Simulation summary

YMg4Ni [Pmma]; DFT-r2SCAN; width of the hyperbolic region 0.00 eV; mean imaginary dielectric constant ε₂ due to interband transitions at wavelengths of 800 to 2500 nm 42
HfZrSnN [P-6m2]; DFT-r2SCAN; unscreened Drude plasma energy 5.49 eV; unscreened plasma energy (minimum over polarisation directions) 3.36 eV; lowest plasmon frequency 15.59 eV; solar absorptance at zero transmittance 39 %; VLT (10 nm film) 22 %; width of the hyperbolic region 0.00 eV
CuCd2GaS4 [Cm]; DFT-r2SCAN; average atomic basin volume of copper from Bader analysis 14.9 Å3; average atomic basin volume of cadmium from Bader analysis 19.7 Å3; average atomic basin volume of gallium from Bader analysis 13.6 Å3; average atomic basin volume of sulfur from Bader analysis 26.8 Å3
SrLaO2(O2) [Cm]; r2SCAN shifted to the HSE06 gap; computed offset of the absorption onset above the band gap 0.32 eV; direct absorption edge (α = 10 μm⁻¹) 2.16 eV; direct-transition absorption coefficient α(589 nm) 2.8 per μm; theoretical maximum power conversion efficiency of a 0.5 μm thick solar cell from direct absorption 17.0 %
TaSnSb [Fddd]; DFT-r2SCAN; stiffness coefficient c11 217 GPa; stiffness coefficient c12 67.3 GPa; stiffness coefficient c13 63.9 GPa; stiffness coefficient c22 209 GPa; stiffness coefficient c23 74.4 GPa; stiffness coefficient c33 235 GPa
Ce2N2Se [P6_3/mmc]; DFT-r2SCAN; convex hull distance ΔE_hull 10 meV/atom; E_coh 5.90 eV atom⁻¹; density 6.85 g/cm3
Fe3OF5 [P2_1]; r2SCAN+U; formation energy per atom -2.4 eV atom⁻¹
Lu3Ru2Pd [P4/mmm]; DFT-r2SCAN; ⟨q_Bader⟩(Lu) 1.47 e; ⟨q_Bader⟩(Ru) -1.55 e; ⟨q_Bader⟩(Pd) -1.32 e
ordered CaTe0.75Se0.25 [Cmmm]; r2SCAN+rVV10; B/G 1.50; longitudinal speed of sound 4.43 km s⁻¹; shear wave velocity 2.63 km s⁻¹; Debye velocity 2.91 km s⁻¹; Debye characteristic temperature 278 K; minimum lattice thermal conductivity κ_min 0.55 W m⁻¹ K⁻¹
HfMnRhPt [I-4m2]; DFT-r2SCAN (remark: elastically unstable); density 13.6 g/cm3
KPt4B4 [I4/m]; DFT-r2SCAN; R(450 nm) 51 %; R(550 nm) 47 %; R(633 nm) 43 %; R(650 nm) 44 %
ordered SnSe0.5S0.5 [Pmc2_1]; DFT-HSE06; computed smallest valence-to-conduction band separation at the same k-point 1.37 eV; computed band-gap energy (incl. SOC) 0.86 eV; computed lowest direct energy gap with spin–orbit effects 1.31 eV
La2Ni4GeAs3 [P-4m2]; DFT-r2SCAN; number of 5d electrons per lanthanum atom in filled states 2.3; number of 4f electrons per lanthanum atom in filled states 0.2; La 4f-band center vs. EF (occupied states) -1.93 eV; number of 3d electrons per nickel atom in filled states 8.9; Ni 3d-band center vs. EF (occupied states) -1.99 eV; number of 4s electrons per germanium atom in filled states 1.5
ThPd6Pb [P4/mmm]; DFT-r2SCAN; plasma energy ħω_p 3.49 eV; rms electron group velocity at EF 6.59 ×10⁵ m/s; λ × ρ0 27.5 ×10⁻¹⁶ Ω m²; lowest Drude plasma frequency 3.13 eV; maximum plasma frequency 3.66 eV; ρ × λ (best axis) 24.6 ×10⁻¹⁶ Ω m²
Ti6C2O [P4_2/mnm]; DFT-r2SCAN; plasma energy ħω_p 3.05 eV; rms electron group velocity at EF 2.96 ×10⁵ m/s; λ × ρ0 16.3 ×10⁻¹⁶ Ω m²; lowest Drude plasma frequency 2.75 eV; maximum plasma frequency 3.57 eV; ρ × λ (best axis) 12.0 ×10⁻¹⁶ Ω m²
BaSn5Te7 [Cmcm], Sn-119 Mossbauer data; r2SCAN+rVV10; ⟨δ⟩ relative to CaSnO3 or SnO2 3.12 mm/s
zircon-type praseodymium orthovanadate; DFT-r2SCAN; valence-band separation Ev1 − Ev2 0.00 eV
Li6H5F [C2/m]; DFT-r2SCAN; hole effective mass mh* at 15° to the [10−1] axis 0.76 m_0; hole mass mh (⊥ to that direction) 0.90 m_0
BaGd2PtO5 [P4/mbm]; DFT-r2SCAN; splitting between the top valence band and the next same-spin band 0.03 eV
Nb3Fe8Sn [P3m1]; DFT-r2SCAN (remark: metallic, and in good metals electrons carry most of the heat); B/G 1.93; longitudinal speed of sound 5.63 km s⁻¹; shear wave velocity 3.12 km s⁻¹; Debye velocity 3.47 km s⁻¹; Debye characteristic temperature 430 K; minimum lattice thermal conductivity κ_min 1.1 W m⁻¹ K⁻¹
SrCa(OH)2Cl2 [P3m1]; DFT-r2SCAN; minimum O–H interatomic distance 0.97 Å; minimum Ca–O interatomic distance 2.39 Å; minimum Sr–O interatomic distance 2.43 Å; minimum H–Cl interatomic distance 2.74 Å
YZr2B6 [P6/mmm]; DFT-r2SCAN; real part of the dielectric constant at a wavelength of 633 nm 9.3; Im(ε) at 633 nm 16
Ag4ZrS4 [I-42m]; r2SCAN+SOC; SOC-induced valence-band spin splitting 9 meV; conduction-band spin splitting 0.00 meV
Sr2Pt8Ge [Amm2]; DFT-r2SCAN; R(450 nm) 56 %; R(550 nm) 60 %; R(633 nm) 62 %; R(650 nm) 62 %
BaSrY4O8 [Pmc21]; r2SCAN shifted to the HSE06 gap; refractive index along the a axis at 589 nm 1.97; refractive index n along [010] at λ = 589 nm 1.96; refractive index n in the crystallographic c direction at λ = 589 nm 1.94
Ti4AlCN2 [P6_3/mmc]; DFT-r2SCAN; g(EF) 0.43 per eV per atom
(C4H10O2N)Cl·H2O [P1]; r2SCAN+rVV10; ⟨q_Bader⟩(C) 0.59 e; ⟨q_Bader⟩(H) 0.26 e; ⟨q_Bader⟩(O) -1.21 e; ⟨q_Bader⟩(N) -1.14 e; ⟨q_Bader⟩(Cl) -0.77 e
ScZrCS [P-6m2]; DFT-r2SCAN; S 3p-band center vs. EF (occupied states) -4.62 eV
La2SiAt2 [P-3m1]; r2SCAN+rVV10; formation energy per atom -1.2 eV atom⁻¹
Ca2Co2As2N [C2/m]; DFT-r2SCAN; g(EF) 0.38 per eV per atom
BaAlV2O8 [P-3m1]; DFT-HSE06; highest O on-site moment magnitude within atom-centered spheres 0.17 Bohr magnetons
Ta2GaSb3 [P-4m2]; DFT-r2SCAN; principal component of the electric field gradient at the tantalum site -21.6 ×10²¹ V/m²; asymmetry parameter of the electric field gradient at Ta 0.39; magnitude of the Ta quadrupole coupling constant 1654 MHz; position of the highest-frequency peak in the tantalum NQR spectrum 349 MHz; principal component of the electric field gradient at the gallium site -9.92 ×10²¹ V/m²; asymmetry parameter of the electric field gradient at Ga 0.00